Calculated properties

compound & symmetry & case & method & remark & result \\
\hline
one N atom filling a monovacancy 5.2 Å beneath the Mo(111) surface & - & N moves off-site on relaxation & BEEF-vdW on rescaled rev-vdW-DF2 geometries & the same calculation in rev-vdW-DF2 missed its lab check on pure metals & substitution energy of N for Mo (N referenced to gas-phase NH$_{3}$ minus 3/2 H$_{2}$, Mo to solid Mo) 2.71 eV \\
amorphous In-Ga-O with In:Ga = 2:1 & - & O atom (neighbours Ga at 1.87 Å (which has 5 O), Ga at 1.99 Å (5 O), In at 2.08 Å (6 O); 2.54 Å from the defect) at interstitial H (charge -1; as H on metal; nearest metals In at 1.9 Å, In at 1.9 Å, Ga at 2.5 Å, Ga at 2.6 Å and In at 3.2 Å) & HSE06 on r2SCAN geometries & such values missed their lab check; a learned potential made the glass; usually not the lowest form at this charge; includes a lasting rearrangement of the glass & oxygen-17 quadrupolar coupling C_Q 5.19 MHz; EFG asymmetry parameter η 0.53 \\
amorphous InGaZnO4 of low density (5.53 g/cm³) & - & Ga atom (neighbours O at 1.82, 1.83 and 1.87 Å; H at 1.64 Å; nearest metal Ga at 3.11 Å; 1.64 Å from the defect) at an O vacancy holding two H (charge 0; as two H on metals; the missing O was bonded to 3 In and 1 Ga; nearest metals Ga at 1.9 Å, In at 2.3 Å, In at 2.4 Å, In at 2.8 Å and In at 3.6 Å) & r2SCAN ΔSCF & not checked against measurements; a learned potential made the glass; includes a lasting rearrangement of the glass & Ga 2p core-level binding energy shift relative to the Ga average in the defect-free film -0.11 eV \\
subsurface N (interstitial) at stepped Ir(211) & - & N areal density 1.4 nm⁻², energetically preferred site in the top 2.15 Å of the solid & r2SCAN+rVV10 on rescaled rev-vdW-DF2 geometries & the same calculation in rev-vdW-DF2 missed its lab check on pure metals & E$_{abs}$(N) vs. NH$_{3}$(g) − 3/2 H$_{2}$(g) (exothermic if < 0) 2.60 eV; energy relative to adsorbed N 2.34 eV \\
reactant adduct in the vapor-phase ligand-exchange step Al(CH$_{3}$)$_{3}$ + AlI$_{3}$ → Al(CH$_{3}$)$_{2}$I + Al(CH$_{3}$)I$_{2}$ & - & spin singlet & ωB97X-D3(BJ) & - & relative entropy at 298 K and 1 bar (vs. separated reactants) -147.7 J/(mol K); overall charge on the first reactant's atoms by Hirshfeld (stockholder) partitioning 0.30 e \\
Al$_{2}$O$_{3}$ on InGaZnO$_{4}$ (both amorphous) & - & O vacancy (charge +2; 5.1 Å into the amorphous Al2O3 from the interface; nearest its centre are O at 2.2 Å, Al at 2.2 Å and Al at 2.2 Å) in a stack & PBEsol on HSE06 geometries & atoms' shifts narrowly missed their lab check; one small model of the interface; includes a wider rearrangement of the stack & initial-state contribution to the defect-induced Al 2p binding-energy shift of an atom 3.4 Å from the defect's center 0.48 eV; defect-induced Al 2p core-level binding energy shift (initial-state approximation, single atom at 3.8 Å from the defect centre, lower-valued of 2 groups there) 0.45 eV; defect-induced ΔE$_{B}$(Al 2p) (initial state, one atom 3.8 Å from the defect center, higher of 2 distinct values there) 0.75 eV \\
Mo_3 on α-cristobalite SiO$_{2}$(101) with 4.9 Cl/nm² & - & unreacted with the surface & rev-vdW-DF2 & the same calculation in r2SCAN+rVV10 missed its lab check; rests on an intact structure that is metastable against reacting with the surface; the flat form isn't level & energy of the heaped or upright form less the flat-lying form -0.12 eV \\
amorphous Si$_{3}$N$_{4}$ surface with 4.3 NH$_{2}$ and 4.3 NH groups per nm² & - & surface Si atom (bonded to 4 N; 3.5 Å below the adsorbate-free surface's top heavy atom) beside reacted InMe3 (split into C2H6In (on N) and CH3 (on Si)), adsorption density 0.86 nm⁻² & r2SCAN+rVV10 & one small patch, and a learned potential made the glass; the surface is metastable, as it has a lower form; other products may be lower & minimum Si–N bond length 1.71 Å; largest bonded Si–N distance 1.79 Å \\
layered hexagonal (held flat) GaN & - & clamped to the wurtzite phase's (0001) plane at 0% biaxial strain & PBEsol & the same calculation in HSE06 missed its lab check & theoretical bandgap 1.9 eV \\
the gas-phase reaction WF6 + Si(OH)(CH3)(OSiH3)2 → W(OSi(CH3)(OSiH3)2)F5 + HF & - & second reactant: a molecular model of a silanol beside a methyl; surface modeled: a low-k organosilicate & ωB97M-V//ωB97X-D3(BJ) & not checked against measurements & activation enthalpy at 298 K relative to the separated reactants on the singlet surface 45.2 kJ/mol \\
the gas-phase dissociative electron attachment e⁻ + AlCl2(OtBu) → AlCl(OtBu) + Cl⁻ & - & - & PBE0-D3(BJ)//ωB97X-D3(BJ) & not checked against measurements & thermodynamic threshold (T = 0 K) 1.38 eV \\
excess hydrogen atom in a-TaN & - & one simulation box, in the deepest energy well, surrounded by Ta at 1.90, 1.94 and 1.98 Å & r²SCAN & a learned potential made the glass & QTAIM charge on H -0.59 e; estimated hydrogen partial volume v_H 2.0 Å³; largest displacement magnitude among host atoms (on Ta) 0.21 Å \\
cleavage of hydrogen from surface-bound Mo(OH), with MoO and H both staying adsorbed, on Mo$_{3}$Si(110) terminated by silicon & - & - & rev-vdW-DF2 & this method missed its lab check; the barrier may be too low, as DFT didn't follow the whole path & E$_{a}$ from the adsorbed reactant 1.39 eV \\
hydroxylated wurtzite ZnO(0001) with a bridging OH density of 5.6 × 10¹⁴ cm⁻² & - & Cl atom (in Cl3Zr; bonded to Zr) of the adsorbed product of the step O-H* + ZrCl4 → O-ZrCl3* + HCl, adsorption density 0.92 nm⁻² & HSE06 ΔSCF on r2SCAN+rVV10 geometries & not checked against measurements; the slab has an unscreened polarization field; the product may have lower forms & Cl 2p3/2 binding energy minus that of Cl bonded to Zr in gaseous ZrCl$_{4}$ -4.18 eV \\
otherwise hydrogen-terminated Si(110) surface & - & band of the Ge-Si stretch of SiH bonded to two Cl and Ge (mixed with the skeletal bend at SiH bonded to two Cl and Ge; one mode per cell) at the reacting site after the step SiH2Cl2(g) → SiHCl2* + H* (at two bonded surface atoms (bare Ge and bare Ge)), 1.3 nm² surface cell & PBEsol & not checked against measurements; the product may have lower forms; rough, from few k-points & IR intensity per cell summed over both in-plane directions 1.5 km/mol \\
non-crystalline In–Ga–Zn oxide with [In]:[Ga]:[Zn] = 4:2:3 & - & O atom (neighbours Ga at 1.86 Å (which has 4 O), Ga at 1.87 Å (4 O), In at 2.18 Å (6 O)), no defects, quench #3, broadening = 1 eV, energy calibrated to expt. ZnO peak & LAK with a full core hole on r2SCAN geometries & not checked against measurements; a learned potential made the glass & O K-edge absorption intensity at the top of peak 1 of 3 (as a cross section) 0.99 Mb; O K-edge absorption cross section at the 2nd of 3 peaks 1.02 Mb; σ$_{abs}$ at the 3rd of 3 O K-edge peaks 0.38 Mb \\
Ir(111)/double-layer graphene coincidence interface containing N & - & one solute in every 0.83 nm², 13:16 surface cells coincident, 13.9° twist, graphene lattice strained by -0.5% and -0.5% & rev-vdW-DF2 & not checked against measurements; an idealized interface, with no sites tried inside the graphene & impurity segregation energy at the preferred site with respect to an interstitial position in bulk Ir (negative = exothermic) -2.89 eV \\
OH on clean GaAs(110) & - & undissociated, 0.74 molecules/nm² & HSE06-D3//r2SCAN+rVV10 & the same calculation in r2SCAN+rVV10 missed its lab check & electronic adsorption energy ΔE$_{ads}$, exothermic negative -2.49 eV \\
3C-silicon carbide & - & Sc on the C site ($\mathrm{Sc_{C}}$), relaxed off-site Sc, interstitial–vacancy-like configuration, defect charge +3, excluding scattering by free electrons and holes & r2SCAN + T-matrix and Boltzmann transport & this method missed its lab check on dopants that give free carriers; the defect's scattering is probably a little low; rough, as an atom is too loosely held to be harmonic & lattice thermal conductivity κ$_{L}$ (300 K, 1e17 defects/cm³) 501 W/m·K; κ$_{L}$ at 300 K with 1 × 10¹⁸ defects/cm³ 471 W/m·K; phonon thermal conductivity at 300 K and a defect density of 1 × 10¹⁹ cm⁻³ 334 W/m·K; lattice heat conductivity for 1 × 10²⁰ defects per cubic centimetre at 300 K 129 W/m·K \\
gaseous YBr2(NH2)⁺ & - & doublet, cation of: amidodibromoyttrium & ωB97X-D3(BJ) & - & shortest center-to-ligand Y-Br distance 2.505 Å; maximum centre-to-ligand Y–Br distance 2.538 Å; Y–N interatomic distance 2.312 Å; Br–Y–Br valence angle 115 °; minimum Br-Y-N angle 76 °; maximum Br–Y–N valence angle 104 ° \\
copper dialuminide (CuAl$_{2}$) & I4/mcm & S diffusing interstitially, least favorable direction for diffusion, contained in the (001) plane & RPBE + harmonic transition-state theory on rescaled r2SCAN geometries and vibrations & not checked against measurements; most of the impurity would be trapped at vacancies, so a measured diffusivity would be lower & log10 diffusivity (m²/s, T = 100 °C) -28.4; log10 diffusivity (m²/s, T = 400 °C) -18.3; log10 diffusivity (m²/s, T = 800 °C) -13.6; diffusion activation energy Q (from the slope of the Arrhenius plot at 400 °C) 1.67 eV; log10 of the diffusion pre-exponential factor D$_{0}$ (m²/s) at 400 °C -5.8 \\
adsorbate-free Sb-terminated Si(001) surface with 2×1 periodicity & - & neutral Sn atom on Si's site, 2.36 nm² supercell & r2SCAN+rVV10 & this method missed its lab check; includes a rearrangement of the surface & third-layer segregation energy under a dimer row, referenced to the ninth layer, negative if favourable 0.16 eV \\
gaseous FeCp⁻ & - & anion of: (cyclopentadienyl)iron & ωB97M-V//ωB97X-D3(BJ) & - & spin degeneracy of the electronic ground state 5 \\
hydroxylated m-ZrO$_{2}$($\bar{1}$11) with 4.5 bridging OH/nm² & - & reaction O-H* + Zr(NMe2)4 → O-Zr(NMe2)3* + HNMe2 (Zr(NMe2)4 = tetrakis(dimethylamido)zirconium), surface cell area 1.33 nm², p = 10 Pa & transition-state theory on r2SCAN+rVV10 & this method missed its lab check on sticking probabilities; a lower path may exist; includes a rearrangement of the surface & log10(net TOF / s⁻¹) at 150 °C, without competing reactions 4.2; log10(net TOF / s⁻¹) at 250 °C, without competing reactions 4.1; log10(net TOF / s⁻¹) at 350 °C, without competing reactions 4.1; log10(net TOF / s⁻¹) at 450 °C, without competing reactions 4.1 \\